Calculations on FeWS2Se2 (C2/m) (on the lattice of SnWS2Se2) with hybrid DFT (HSE06) yield an average DOS within approximately ±0.2 eV of the Fermi level of 0.258 states/eV per atom and a highest spin moment of any atom of 3.390 μ_B.
Calculations on Ba3In2As2P2 (Cm) (+1.5% biaxial strain in the (001) plane) with DFT (r2SCAN) yield a theoretical direct gap E_g,dir of 0.609 eV.
With MACE-MPA-0 (machine-learned potential), we obtain for Ag5Pd5Sn2 (Pmm2) (Pmm2 order with 58% unlike pairs) (remark: without LO-TO splitting) a highest Γ-point phonon frequency of 170 cm^-1.
With AM05, we obtain for monoclinic Ge1 O8 Sb2 Sr1 (C2/m) (remark: doubtful: it includes the strain energy of another functional's geometry) a heat of formation of -1.54 eV per atom.
With GLLB-SC, we obtain for monoclinic Cd3 Mg1 S1 Se1 Te2 (Cm) a theoretical VBM–CBM gap of 1.78 eV.
With CHGNet 0.3.0 (machine-learned potential), we obtain for cubic C2 N4 Si1 (Pn-3m) (+3% (001) biaxial strain, out-of-plane dimension fixed) an energy relative to the unstrained structure of 19.28 meV per atom and an avg. in-plane stress (+ = tension) of 4.548 GPa.
With DFT (PBEsol), we obtain for orthorhombic Al5 As6 Ga1 (Pmm2) (P = 1 GPa) (remark: doubtful) a total (electronic + ionic) dielectric constant of 12.0.
Calculations on monoclinic Hf1 S2 Se2 Ta1 (C2/m) (biaxial ε_∥ = -1.5%, (100) plane) with r2SCAN+D3(BJ) yield a longest center-to-vertex distance in the S coordination polyhedron of 2.515 Å and an ε_zz (z normal to the (100) plane) of 0.597 %.
Calculations on trigonal Al6 Cu1 Ni3 (P3m1) with DFT (r2SCAN) yield a unit cell dimension a of 4.033 Å, a cell parameter along the c axis of 9.745 Å, a ρ of 4.856 g/cm3 and a mean NN distance of 2.409 Å.
Calculations on HfCuSi2 (P4/nmm) with HISS yield a theoretical VBM–CBM gap of 0.00 eV.
Calculations on monoclinic C18H16S2 (P21/c) (P = 1.5 GPa) with rVV10 yield a CBM effective mass of 2.36 m₀.
With hybrid DFT (HSE06), we obtain for orthorhombic Co3 Ni4 Pd1 (Pmm2) a magnetic moment of 1.16 μB/atom.